Crystal & System & Method & Remark & Core-level C 1s binding-energy shift (relative to C bonded to 3 H and N in gaseous Ga(NMe2)3) [eV] \\
\hline
hydroxylated α-cristobalite SiO$_2$(101) (single silanols, 4.9 OH/nm²) & C atom (in C6H19GaN3; bonded to 3 H and N; C-N 1.48 Å; one of 2 alike) of reacted Ga(NMe2)3 (turned into C6H19GaN3 (with H from the slab, on O)), at a coverage of 0.61/nm² & PBEsol ΔSCF on r2SCAN+rVV10 geometries & not checked against measurements; other products may be lower & 0.77 \\